DFT results

InAl3N2As2 in Cmm2, orthorhombic
functional: HSE12s
computed E_gap: 0.00 eV